Computed values

* PuSm3Pm2N6 (space group C2/m, No. 12): r2SCAN meta-GGA cell volume per atom 16 Å³ per atom
* PuCeBa2O6 (space group P21/c, No. 14): r2SCAN+U cell volume per atom 17 Å³ per atom
* HgRb2GeO4 (space group I-4, No. 82): r2SCAN meta-GGA cell volume per atom 18 Å³ per atom
* Y2WCrSi2C (space group Cm): r2SCAN meta-GGA cell volume per atom 17 Å³ per atom
* TiNbSe4 (space group C2/m): r2SCAN+rVV10 cell volume per atom 22 Å³ per atom
* TaRu2Be (space group Fm-3m): r2SCAN meta-GGA cell volume per atom 14 Å³ per atom
* BaTiIr (space group P4/nmm): r2SCAN meta-GGA cell volume per atom 30 Å³ per atom
* SrCu2Si (space group Cmcm): r2SCAN meta-GGA cell volume per atom 19 Å³ per atom
* NiEu2H6 (space group I4/mmm, No. 139): r2SCAN meta-GGA cell volume per atom 10 Å³ per atom
* In3AgPd4Ba2 (space group P-4m2, No. 115): r2SCAN meta-GGA cell volume per atom 24 Å³ per atom
* NpTl3Rb2S6 (space group C2/m, No. 12): r2SCAN+rVV10 cell volume per atom 30 Å³ per atom
* SnAuTi2 (space group I4/mmm, No. 139): r2SCAN meta-GGA cell volume per atom 18 Å³ per atom
* Ca2Bi3 (space group Pnna): r2SCAN+rVV10 cell volume per atom 32 Å³ per atom
* AuLaN (space group I4/mmm, No. 139): r2SCAN meta-GGA cell volume per atom 21 Å³ per atom
* Li4CuH5 (space group R-3m): r2SCAN meta-GGA cell volume per atom 8 Å³ per atom
* Au3MoV12 (space group Pmmm, No. 47): r2SCAN meta-GGA cell volume per atom 14 Å³ per atom